Calculated properties

r²SCAN run on SrLa4Zn5 (P4/mmm) finished: logarithmic volume derivative of the magnetic moment = 2.70, bulk modulus = 44.1 GPa
r²SCAN run on RbEuCr2O8 (C2/m) finished: saturation magnetisation μ_0M_s = 0.32 T
r²SCAN+U run on NiPdO3 (C2/c) finished: first-neighbor distance r(Ni–O) = 1.89 Å, first-neighbor distance r(Pd–O) = 1.96 Å
r²SCAN+U run on GdMnSbO6 (P312) finished: distance to the convex hull = 0.0 meV/atom, ρ = 6.39 g/cm³, ΔHf (incl. SOC) = -2.409 eV per atom
r²SCAN run on Y3Mg3Ag2 (P-62m) finished: interband ε2 at 0.5 eV = 64, interband ε2 at 0.75 eV = 52, interband ε2 at 1 eV = 33, interband ε2 at 1.25 eV = 22, interband ε2 at 1.5 eV = 16, interband ε2 at 2 eV = 14
r²SCAN run on MgCrO4 (C2/m) finished: energy separation between the two highest valence bands = 0.01 eV
r²SCAN run on Y2CoC4 (Ibam) finished: cell volume per atom = 12.9 Å3/atom
r²SCAN+U+rVV10 run on K2NaVCl6 (Fm-3m) finished: cell volume per atom = 25.2 Å3/atom